Computed values

Compound & Space group & Method & Lowest optical phonon at the zone centre (negative if imaginary) [cm⁻¹] \\
\hline
orthorhombic BaCu$_{2}$Ga$_{5}$ & Immm & SevenNet-0 (machine-learned potential) & 46.58 \\